Calculated properties

triclinic Ba$_6$TiV$_5$O$_{18}$ [P1, No. 1]
functional: PBE+U
lattice constant a: 5.745 Å
lattice constant b: 5.761 Å
lattice constant c: 14.03 Å

rhombohedral ordered In$_{0.4}$Ga$_{0.2}$Al$_{0.4}$N [R3m, No. 160]
functional: DFT-PBE
lattice constant a: 3.307 Å
lattice constant c: 41.05 Å
density: 5.426 g/cm³
mean distance to the nearest neighbour: 1.966 Å